DFT results

- La5Ir2Zn5 in C2/m: HSE06 density of states within about 0.4 eV of the Fermi energy 0.691 states/eV per atom
- strontium nickel aluminum germanide Sr3NiAl3Ge2 in P31m, neutral Ge vacancy, 27-atom supercell: HISS density of states within about 0.4 eV of the Fermi energy 0.315 states/eV per atom
- TiV2Ir intermetallic in P4_2/mmc, neutral Ti vacancy, 32-atom supercell: r2SCAN density of states within about 0.4 eV of the Fermi energy 0.820 states/eV per atom
- La2NiGa8 intermetallic in Cmmm, Al atom occupying a Ga lattice site (site 2 of 3), substitution level 1/24: HSE06 density of states within about 0.4 eV of the Fermi energy 0.328 states/eV per atom
- calcium indium silicide Ca5InSi2 in Fmmm, neutral antisite Ca on the In sublattice, 32-atom supercell: PBEsol density of states within about 0.4 eV of the Fermi energy 0.564 states/eV per atom
- CoPtPdCu intermetallic in P4mm: r2SCAN+rVV10 density of states within about 0.4 eV of the Fermi energy 0.719 states/eV per atom, degree of spin polarisation around EF -53.58 %, maximum atom-resolved spin moment 2.223 μB
- Mg2Sc2Cu intermetallic in I4/mmm, neutral native Mg interstitial, 25-atom supercell: vdW-DF2 (remark: doubtful: the average over energy may be far from the value at the Fermi level itself, and can even change the other way) density of states within about 0.4 eV of the Fermi energy 0.881 states/eV per atom
- Ta3TiC4 in I4/mmm, Zr substituting for Ti, 1 in 4: mBEEF density of states within about 0.4 eV of the Fermi energy 0.301 states/eV per atom